Computed values

With HSEsol, we obtain for Pd<sub>4</sub>CuNiIn<sub>6</sub> (space group I4/mmm, No. 139) an average volume per atom of 16.4 Å³ per atom.
Calculations on Sc<sub>5</sub>RhPd<sub>4</sub> (space group P4/mmm, No. 123) with PBEsol yield an average volume per atom of 17.2 Å³ per atom.